According to SevenNet-l3i5 (machine-learned potential), a neutral native Ta interstitial (Ta_i) in TaAl [#123] (32-atom cell, Ta-rich) has a formation energy of 3.30 eV.

According to PBE+D3(BJ), a neutral W monovacancy (V_W) in WMoSe3Te [#156] (24-atom cell, from the pure elements) has a formation energy of 4.75 eV.

According to PET-OMAD-S (machine-learned potential), neutral Cu at an interstitial site (Cu_i) in Si4C3Ge [#38] (32-atom cell, from the pure elements) has a formation energy of 2.55 eV.

According to r2SCAN+rVV10, a neutral O interstitial in LaY3O6 [P3m1] (30-atom cell, from the pure elements) has a formation energy of 0.55 eV.

According to MACE-MPA-0+D3(BJ) (machine-learned potential), a neutral Mg vacancy in MgZnO2 [P3m1] (36-atom cell, from the pure elements) has a formation energy of 6.98 eV.

At the PBEsol level, a neutral Sb monovacancy (V_Sb) (site 1 of 2) in a sheet of GeSb2Te4 (28-atom cell, from the pure elements) shows a formation energy of 0.90 eV.

At the r²SCAN level, a neutral Mo monovacancy (V_Mo) in TaWMoN3 [#146] (24-atom cell, from the pure elements) shows a formation energy of -1.63 eV.

At the PET-OMat-S (machine-learned potential) level, a neutral native Se interstitial (Se_i) in Pb2SSe [#166] (28-atom cell, from the pure elements) shows a formation energy of 1.53 eV.

According to r²SCAN, a neutral W monovacancy (V_W) in WMo [#74] (36-atom cell, W-rich) has a formation energy of 3.27 eV.

According to PET-OMat-S+D3(BJ) (machine-learned potential), a neutral Se monovacancy (V_Se) (next to 3 Ga) in InGaSSe [#156] (32-atom cell, from the pure elements) has a formation energy of 2.97 eV.

At the PBEsol level, neutral antisite P on the Fe sublattice (P_Fe) (next to 12 Fe and 2 P) in schreibersite (Fe3P) (32-atom cell, Fe-rich) shows a formation energy of 1.84 eV.

According to r2SCAN+rVV10, a neutral F monovacancy (V_F) (site 3 of 4) in Na4CuPdF8 [#2] (28-atom cell, from the pure elements) (remark: doubtful: it includes the strain energy of another functional's geometry) has a formation energy of 3.80 eV.

At the SevenNet-0 (machine-learned potential) level, neutral antisite Sb on the Te sublattice (Sb_Te) (next to 1 Bi and 2 Sb) in a sheet of BiSbSTe2 (20-atom cell, from the pure elements) shows a formation energy of 0.83 eV.

At the PET-OMat-S (machine-learned potential) level, neutral antisite Ge on the N sublattice (Ge_N) (site 2 of 2) in β-Ge3N4 (28-atom cell, Ge-rich) shows a formation energy of 3.97 eV.

According to PET-OMat-S (machine-learned potential), neutral antisite Al on the In sublattice (Al_In) (site 1 of 2) in In3Al2GaN6 [#8] (36-atom cell, from the pure elements) has a formation energy of -3.18 eV.

According to optB88-vdW, a neutral O vacancy (next to 3 Sn) in HfSnO4 [P21/m] (24-atom cell, from the pure elements) (remark: doubtful: it includes the strain energy of another functional's geometry) has a formation energy of 3.65 eV.